Within DFT (r2SCAN), the (102) facet of AgZn2GaS4 (silver zinc gallium sulfide) (I-4, No. 82) is found to have a surface energy σ of 0.5 J m⁻².
AgZn2AlS4 (silver zinc aluminum sulfide) (I-42m, No. 121) was studied in HSE06 with spin-orbit coupling where it matters, averaged at 300 K, over all directions, where its average hole effective mass (HSE06) equals 1.47 m_0.
MnIr2 intermetallic (Cmcm, No. 63) was studied in DFT (r2SCAN), where its incompressibility equals 243 GPa.
Ba17Ca9LaO27 (P3m1) was studied in PBE0, where its calculated electronic band gap equals 0.0 eV.
The (110) facet of chalcopyrite MgGeAs2 was studied in DFT (r2SCAN) (remark: on (110), C next to Mg, H to As), where its CH4 dissociation barrier relative to the adsorbed molecule at the r2SCAN level equals 1.76 eV, its activation barrier Ea for dissociative adsorption of CH4(g) calculated with the r2SCAN functional equals 1.62 eV, its r2SCAN dissociative adsorption energy of CH4 (adjacent fragments) equals 1.27 eV and its r2SCAN transition-state energy for CH4 dissociation equals 1.62 eV.
The (201) surface of BaTaO2N (P4/mmm) was studied in r²SCAN+rVV10, where its electron affinity at the semilocal level equals 3.33 eV and its ionisation energy I at the semilocal level equals 4.03 eV.
ZrTa11Si24 (C2) was studied in DFT (r2SCAN), where its E_f equals -0.5 eV atom⁻¹.
HgFe2O4 (mercury iron oxide) (Fd-3m, No. 227) was studied in r²SCAN+U+rVV10, where its density equals 7.38 g cm⁻³ and its energy relative to competing phases equals 67 meV atom⁻¹.
The (100) facet of MoPd intermetallic (Pmma, No. 51) was studied in DFT (r2SCAN), where its work function Φ equals 4.9 eV.
Within the study of a defect (r²SCAN+rVV10, against HSE06's band edges), Cl_{i} in Cd8Te7Se (F-43m, No. 216) is found to have an E_f(defect) at EF = (EV + EC)/2 for the most favorable chemical potentials of 1.66 eV and an interstitial E_f at EF = Eg/2 (elemental chemical potential) of 0.03 eV.
Within DFT (r2SCAN), Co2Ga2Ge (cobalt gallium germanide) (P-3m1, No. 164) is found to have a density of 8.25 g cm⁻³, an energy relative to competing phases of 16 meV atom⁻¹, an atomization energy per atom of 3.95 eV atom⁻¹ and an electronic density of states at the Fermi level N(EF) of 0.61 per eV per atom.
YNi3ZnAl (P2/m) was studied in DFT (r2SCAN), where its incompressibility equals 134 GPa.